| formula | system | functional | remark | ground-state Bader charge of Cl [e] | final-state Bader charge of Cl, including the core-hole charge [e] | core-hole-induced increase in the adsorbate's Bader electron count (overestimates CT) |
|---|---|---|---|---|---|---|
| clean α-Al2O3(0001) slab | Cl atom (bonded to Al of the surface; Cl-surface Al 2.13 Å) of the adsorbed product of the step HfCl3* → HfCl2* + Cl* (earlier: HfCl4 dissociates at its bond to Cl), coverage 0.73 per nm² | r2SCAN on r2SCAN+rVV10 geometries | the product may have lower forms | -0.82 | 0.03 | 0.13 |
| bare monoclinic ZrO2(-111) | Cl atom (in Cl3Si; bonded to Si) of reacted SiCl4 (split into Cl3Si (on O and Zr) and Cl (on Zr)), coverage 0.75 per nm² | r2SCAN on r2SCAN+rVV10 geometries | other products may be lower | -0.72 | 0.04 | 0.17 |
| adsorbate-free Al(111) | Cl atom (bonded to 2 Al of the surface) of the adsorbed product of the step MoCl4* → MoCl3* + Cl* (earlier: MoCl5 dissociates at its bond to Cl), coverage 0.91 per nm² | r2SCAN on r2SCAN+rVV10 geometries | the product may have lower forms | -0.89 | -0.19 | 0.39 |
| dried a-SiO2 with strained, exposed Si atoms and 1.4 free OH groups per nm² | Cl atom (in Cl5Ta; bonded to Ta; Cl-Ta 2.26 Å) of reacted TaCl5 (inserted into a surface Si-O bond), coverage 0.69 per nm² | r2SCAN on r2SCAN+rVV10 geometries | one small patch, and a learned potential made the glass; the surface is metastable, as it has a lower form; other products may be lower | -0.48 | 0.12 | 0.13 |